First-principles data

DFT (PBEsol) run on SrCuFeO3 (Amm2) finished: density of states N(E) averaged over approximately EF ± 0.2 eV = 0.332 states/eV per atom, DOS spin polarization near EF = -48.55 %, largest local magnetic moment (spin contribution) = 2.775 μ_B
r2SCAN meta-GGA run on orthorhombic TiGeSi (Fdd2), (010) surface, thickness t = 4.3 Å finished: density of states N(E) averaged over approximately EF ± 0.2 eV = 0.638 states/eV per atom
rev-vdW-DF2 run on θ-TaN, (11-20) surface, thickness t = 10.2 Å finished: density of states N(E) averaged over approximately EF ± 0.2 eV = 0.419 states/eV per atom
DFT (PBE) run on tetragonal Hf3Ge2 (P4/mbm), (100) surface, thickness t = 3.6 Å finished: density of states N(E) averaged over approximately EF ± 0.2 eV = 1.299 states/eV per atom
DFT-LDA run on Ag3Sn, thin (100)-oriented layer, thickness of about 7 Å, with substitution of the outermost Ag by Cu (remark: doubtful) finished: density of states N(E) averaged over approximately EF ± 0.2 eV = 0.385 states/eV per atom
DFT (PBE) run on MnVO4 (Cmmm) finished: density of states N(E) averaged over approximately EF ± 0.2 eV = 0.425 states/eV per atom, largest local magnetic moment (spin contribution) = 2.555 μ_B
r2SCAN meta-GGA run on orthorhombic NiB (Cmcm), (001) surface, thickness t = 10.4 Å finished: density of states N(E) averaged over approximately EF ± 0.2 eV = 0.257 states/eV per atom
DFT-LDA run on orthorhombic PdNiGe2 (Pmn2_1), (100) surface, thickness t = 3.5 Å finished: density of states N(E) averaged over approximately EF ± 0.2 eV = 0.611 states/eV per atom
MS2 run on monoclinic ReWS4 (Pm) finished: density of states N(E) averaged over approximately EF ± 0.2 eV = 0.441 states/eV per atom
revPBE run on WMo (Cmmm) finished: density of states N(E) averaged over approximately EF ± 0.2 eV = 0.537 states/eV per atom
DFT (PBE) run on hexagonal Ti (P6/mmm) finished: density of states N(E) averaged over approximately EF ± 0.2 eV = 0.962 states/eV per atom, mean Fermi velocity ⟨vF⟩ = 2.328 10⁵ m/s
DFT (PBEsol) run on tetragonal MgMnGe (P4/nmm), (001) surface, thickness t = 6.4 Å finished: density of states N(E) averaged over approximately EF ± 0.2 eV = 0.669 states/eV per atom, largest local magnetic moment (spin contribution) = 2.249 μ_B
vdW-DF-cx run on orthorhombic TiIrO4 (Cmmm), (100) surface, thickness t = 6.4 Å finished: density of states N(E) averaged over approximately EF ± 0.2 eV = 0.485 states/eV per atom
DFT-LDA run on orthorhombic VIrO4 (Cmmm), (100) surface, thickness t = 6.3 Å finished: density of states N(E) averaged over approximately EF ± 0.2 eV = 0.817 states/eV per atom
DFT (PBEsol) run on Mn2InB2 (Cmmm), (100) surface, 8.6 Å film (remark: doubtful) finished: density of states N(E) averaged over approximately EF ± 0.2 eV = 1.016 states/eV per atom
DFT (PBE) run on InBi, (100) film, about 12 Å thick (remark: doubtful) finished: density of states N(E) averaged over approximately EF ± 0.2 eV = 0.505 states/eV per atom
optB86b-vdW run on monoclinic Co2CuAl (C2/c) finished: density of states N(E) averaged over approximately EF ± 0.2 eV = 1.091 states/eV per atom, DOS spin polarization near EF = -44.14 %, largest local magnetic moment (spin contribution) = 1.006 μ_B
r2SCAN meta-GGA run on tetragonal HfBiZn (P4/mmm) finished: density of states N(E) averaged over approximately EF ± 0.2 eV = 0.570 states/eV per atom
DFT (PBEsol) run on tetragonal Nb4N5 (I4/m), (001) surface, thickness t = 8.6 Å finished: density of states N(E) averaged over approximately EF ± 0.2 eV = 0.382 states/eV per atom
DFT (PBE) run on orthorhombic WNbO4 (Cmmm), (010) surface, thickness t = 10.6 Å finished: density of states N(E) averaged over approximately EF ± 0.2 eV = 0.465 states/eV per atom
rev-vdW-DF2 run on MnPSe3 (C2/m), sheet, 2 layers finished: density of states N(E) averaged over approximately EF ± 0.2 eV = 0.411 states/eV per atom, DOS spin polarization near EF = 50.81 %, largest local magnetic moment (spin contribution) = 4.022 μ_B
rev-vdW-DF2 run on tetragonal Fe2AsCl (P4mm), freestanding sheet, 4-layer-thick film finished: density of states N(E) averaged over approximately EF ± 0.2 eV = 0.513 states/eV per atom, DOS spin polarization near EF = 23.94 %, largest local magnetic moment (spin contribution) = 2.295 μ_B
DFT (PBEsol) run on L10 PtNi (P4/mmm) finished: density of states N(E) averaged over approximately EF ± 0.2 eV = 1.941 states/eV per atom
DFT (PBE) run on NbC, thin (001)-oriented layer, thickness of about 11 Å, with substitution of the outermost Nb by Ta finished: density of states N(E) averaged over approximately EF ± 0.2 eV = 0.402 states/eV per atom